Calculated properties

compound & case & method & remark & Ga 1s XPS binding energy shift (initial-state approximation) referenced to the mean of all Ga sites in the defect-free film [eV] & change in the atom's initial-state Ga 1s binding energy on introducing the defect [eV] \\
\hline
low-density amorphous InGaZnO$_4$ (5.53 g/cm³) & Ga atom (neighbours O at 1.80, 1.82 and 1.86 Å; H at 1.69 Å; nearest metal Ga at 3.15 Å; 1.69 Å from the defect) at an O vacancy holding one H (charge -1; as H on metal; the missing O was bonded to 3 In and 1 Ga; nearest metals Zn at 1.4 Å, In at 1.8 Å, In at 2.3 Å, Ga at 3.0 Å and Ga at 3.5 Å) & r2SCAN meta-GGA & not checked against measurements; a learned potential made the glass; metals trap two of the electrons, and in HSE06 such forms are almost never as stable as charge +1; includes a lasting rearrangement of the glass; without the cell's charged background, about 0.2 eV higher per unit of positive charge; with the core hole its sign may differ & 0.26 & 0.52 \\
Ga$_2$O$_3$ (amorphous) & Ga atom (bonded to 4 O; 2.84 Å from the defect) at interstitial H (charge -1; as H on metal; nearest metals Ga at 1.6 Å, Ga at 2.1 Å, Ga at 2.8 Å, Ga at 2.8 Å and Ga at 3.5 Å) & r2SCAN meta-GGA & not checked against measurements; a learned potential made the glass; usually not the lowest form at this charge; without the cell's charged background, about 0.2 eV higher per unit of positive charge; with the core hole its sign may differ & -0.14 & -0.10 \\
amorphous multicomponent oxide with In, Ga and Zn cations in a mole ratio of 1:2:1 & Ga atom (bonded to 5 O; 3.88 Å from the defect) at interstitial H (charge -1; as a hydroxyl; nearest metals Ga at 2.5 Å, Ga at 2.6 Å, Ga at 2.6 Å, In at 2.7 Å and Ga at 3.4 Å) & r2SCAN meta-GGA & not checked against measurements; a learned potential made the glass; metals trap two of the electrons, and in HSE06 such forms are almost never as stable as charge +1; includes a lasting rearrangement of the glass; without the cell's charged background, about 0.2 eV higher per unit of positive charge; with the core hole its sign may differ & -0.34 & -0.08 \\
amorphous In-Ga oxide (In:Ga = 1:1) & Ga atom (bonded to 4 O; to 5 O without the defect; 2.29 Å from the defect) at an O vacancy (charge +2; the missing O was bonded to 3 In and 1 Ga; nearest metals In at 2.2 Å, Ga at 2.3 Å, In at 2.5 Å, In at 2.6 Å and Ga at 3.8 Å) & r2SCAN meta-GGA & not checked against measurements; a learned potential made the glass; without the cell's charged background, about 0.2 eV higher per unit of positive charge; with the core hole its sign may differ & 0.17 & 0.28 \\
amorphous multicomponent oxide with In, Ga and Zn cations in a mole ratio of 2:1:1 & Ga atom (bonded to 4 O; 3.82 Å from the defect) at an O vacancy holding two H (charge +2; as one H on metal and a hydroxyl; the missing O was bonded to 2 In and 2 Zn; nearest metals Zn at 1.9 Å, In at 2.2 Å, In at 2.2 Å, Zn at 2.6 Å and Zn at 3.5 Å) & r2SCAN meta-GGA & not checked against measurements; a learned potential made the glass; without the cell's charged background, about 0.2 eV higher per unit of positive charge; with the core hole its sign may differ & 0.05 & 0.12 \\
amorphous multicomponent oxide with In, Ga and Zn cations in a mole ratio of 1:3:2 & Ga atom (bonded to 5 O and 1 H; to 4 O without the defect; 1.55 Å from the defect) at an O vacancy holding one H (charge -1; as H on metal; the missing O was bonded to 1 In, 1 Ga and 2 Zn; nearest metals Ga at 1.5 Å, Zn at 1.9 Å, Zn at 2.6 Å, In at 2.7 Å and Ga at 3.6 Å) & r2SCAN meta-GGA & not checked against measurements; a learned potential made the glass; it may ionize in a larger cell; metals trap two of the electrons, and in HSE06 such forms are almost never as stable as charge +1; without the cell's charged background, about 0.2 eV higher per unit of positive charge; with the core hole its sign may differ & -0.33 & -0.36 \\